Calculations on a film of Mg2NF(001) [I4_1/amd] on GaAs(100) [F-43m], lattice match 2 with r2SCAN+rVV10 with HSE06 band edges yield a valence offset (film less substrate) of -1.92 eV and a conduction offset (film less substrate) of 0.442 eV.